Simulation summary

reaction Ru(cymene)(chd)(g) + 5/2 (CH3)3CNH2(g) → Ru(s) + 47/4 C2H4(g) + 5/2 HCN(g), chd: 1,3-cyclohexadiene, cymene: p-cymene | RPBE//rev-vdW-DF2 (remark: this method missed its lab check, putting depositions too far uphill) | electronic reaction energy 9.85 eV | reaction free energy with each gas at 1 bar (200 °C) 0.08 eV | reaction free energy with each gas at 1 bar (300 °C) -1.72 eV | reaction free energy with each gas at 1 bar (400 °C) -3.50 eV